Simulation summary

rhombohedral Cd6ZnS4Se3 (R3m), antimony incorporated on the sulfur sublattice (site 3 of 4), site fraction 1/12; r2SCAN+D3(BJ)-ATM; net spin moment of the cell 0.996 μB; largest spin moment on one atom 0.303 μB
Cs2CaCl2I2 (I4/mmm), (100) surface, 10.8 Å film; DFT (PBEsol); electron affinity 1.53 eV
Hf4MoGe3 (I4/mcm); MACE-MPA-0 (machine-learned potential); formation energy -0.62 eV per atom
trigonal ordered Ga0.5Al2.5N2P (P3m1), neutral nitrogen vacancy (site 1 of 4), 36-atom host supercell; r2SCAN0 (remark: doubtful); net spin moment of the cell 0.333 μB; largest spin moment on one atom 0.028 μB